* amorphous InGaZnO4 (a-InGaZnO4), O atom (bonded to 1 In, 1 Ga and 2 Zn; 3.68 Å from the defect) at an O vacancy (charge +2; the missing O was bonded to 2 In and 1 Zn; nearest metals Zn at 2.0 Å, In at 2.1 Å, In at 2.3 Å, Zn at 2.7 Å and Zn at 3.1 Å): LAK on r²SCAN geometries (remark: such values missed their lab check; a learned potential made the glass; the sign means little, as η is near 1) ¹⁷O QCC (C_Q) 2.09 MHz